Simulation summary

compound & system & theory & remark & mean adsorption energy per N atom, N taken from gaseous NH$_3$ minus 3/2 H$_2$, negative if exothermic [eV] \\
\hline
layer of atomically adsorbed N on the NiSi(010) face terminated by both Ni and Si & cell axes b < a < c, 5.2 N per square nanometre & rev-vdW-DF2 & this method missed its lab check on pure metals & -0.20 \\
vicinal Ir(211) surface covered by a layer of atomic N & 5.5 N atoms per nm² & RPBE on rescaled rev-vdW-DF2 geometries & the same calculation in rev-vdW-DF2 missed its lab check on pure metals; metastable, as a structure with two adatoms bonded lies lower & 0.90 \\
N-covered Mo(100) surface & 10.1 N atoms per nm² & RPBE on rescaled rev-vdW-DF2 geometries & the same calculation in rev-vdW-DF2 missed its lab check on pure metals & -0.64 \\